First-principles data

amorphous InGaZnO4 of low density (5.53 g/cm³), O atom (bonded to 2 In and 1 Zn; 2.67 Å from the defect) at an O vacancy holding one H (charge +1; as H on metal; the missing O was bonded to 1 In and 2 Ga; nearest metals Ga at 1.8 Å, Ga at 1.8 Å, In at 2.2 Å, Zn at 3.4 Å and In at 3.4 Å) by r²SCAN (remark: not checked against measurements; a learned potential made the glass; without the cell's charged background, about 0.2 eV higher per unit of positive charge; with the core hole its sign may differ) -> initial-state chemical shift of the O 1s binding energy from its mean in the defect-free film 0.34 eV, O 1s binding energy shift in the initial-state approximation, relative to the same atom without the defect 0.41 eV